LDA predicts that wurtzite GaN with Ca on 12.5% of the cation sites and Sn on 12.5% of the cation sites (stress-free, one quasi-random Ga36Ca6Sn6N48 cell) (remark: the same calculation in r2SCAN+rVV10 missed its lab check) has an in-plane optical dielectric constant (perpendicular to c) of 6.32 and an electronic contribution-only relative permittivity ε_∞,33, 3 ∥ c of 6.53.